| compound | symmetry | functional | long-time d-shell moment in the paramagnet (maximum over sites) [μB] | maximum equal-time d-shell moment [μB] |
|---|---|---|---|---|
| trigonal MnNiCl<sub>6</sub> | P-31m | PBEsol+DMFT | 3.166 | 3.361 |